compound	system	method	remark	result
Me2NH/Ni(111) (clean surface)	coverage 1.20 per nm², intact	vdW-DF2	-	length of the shortest adsorbate-to-surface N-Ni bond 2.15 Å
loss of iodine from SiI2N(C(CH3)(NCH3))(CH3)* to form SiIN(C(CH3)(NCH3))(CH3)* and I* on the Si-terminated (111) facet of NiSi2	-	RPBE//rev-vdW-DF2	not checked against measurements	reaction energy with each species adsorbed separately -0.69 eV